ordered KAuSe0.75S0.25 (space group #6) by PET-MAD-S 1.6 (machine-learned potential) → volume 32.7 Å3/atom
MgSiTe4Tl2 (space group #121), -1.5% uniaxial deformation along [100] by PBEsol → volume 30.0 Å3/atom
LaPdTe (space group #187) by HSE12 → volume 25.3 Å3/atom
HfMgN2 (space group #166), -1% uniaxial deformation along [0001] by LDA → volume 10.8 Å3/atom